First-principles data

Formula & Space group & System & Theory & Mean outward relaxation of the nearest neighbours around the defect [Å] & Maximum displacement of a host atom from its unrelaxed position [Å] \\
\hline
monoclinic Ge$_{7}$Si$_{3}$C$_{4}$ & Cm & neutral Ge-on-Si antisite defect (GeSi) (next to 3 Ge and 1 Si), 42-atom cell & r2SCAN & 0.037 & 0.039 \\
tetragonal Al$_{4}$NiPt$_{2}$Ru & I4/mmm & neutral Ru-on-Ni antisite defect (RuNi), 32-atom cell & r2SCAN & 0.006 & 0.073 \\